Computed values

According to vdW-DF, BaPbZr2O6 (Pmm2) (remark: doubtful) has a mh* (harmonic average over directions) of 1.691 m0.